compound, space group, method, "spin polarisation of the current, negative for the minority spin [%]", lowest plasma frequency of any direction [eV], highest plasma frequency of any direction [eV], resistivity times mean free path [10⁻¹⁶ Ω m²], "resistivity times mean free path, along the best axis [10⁻¹⁶ Ω m²]", "resistivity times mean free path, along the worst axis [10⁻¹⁶ Ω m²]"
Y2ZrN3, "P-3m1, No. 164", DFT-r2SCAN, 0.00, 3.53, 5.20, 18.2, 15.1, 30.2